Compound	Space group	Theory	Result
AlAsC₂Nb₄	P6̄m2, No. 187	r2SCAN	ρλ product along the least favorable axis 57.0 ×10⁻¹⁶ Ω m²
BiCs₃F₈	P6₃mc, No. 186	r2SCAN	Cs 5p electron count per atom (filled states) 5.9; centre of gravity of the occupied Cs 5p states with respect to the top of the valence band -5.54 eV; Bi 6s electron count per atom (filled states) 1.0; centre of gravity of the occupied Bi 6s states with respect to the top of the valence band -9.72 eV; Bi 6p electron count per atom (filled states) 0.8; centre of gravity of the occupied Bi 6p states with respect to the top of the valence band -5.12 eV
LaOP	Cmcm, No. 63	r2SCAN	La 5d electron count per atom (filled states) 1.3; occupied La 5d band center relative to the Fermi level -3.72 eV; La 4f electron count per atom (filled states) 0.2; occupied La 4f band center relative to the Fermi level -2.78 eV; P 3p electron count per atom (filled states) 3.4; occupied P 3p band center relative to the Fermi level -3.11 eV
AuHf₃Mo₂	P4/mmm, No. 123	r2SCAN	L* 73; CIELAB a* 7; CIELAB b* 1; chroma C* 7